Within r²SCAN on r²SCAN+rVV10 geometries, a surface Mo atom (bonded to 10 Mo, and to O of the adsorbate; 0.1 Å above the adsorbate-free surface's top heavy atom; one of 5 alike) beside reacted MeSO3H (split into CH3OS (on Mo), O (on Mo) and OH (on Mo)) on Mo(110) (clean surface) (coverage = 0.89/nm2) (remark: other products may be lower) is found to have an initial-state Bader charge of Mo (no core hole) of 0.33 e, a Mo Bader charge (core-hole state, incl. hole charge) of -0.12 e and a difference between the highest and lowest initial-state Mo 3d5/2 shifts of like atoms of 0.24 eV.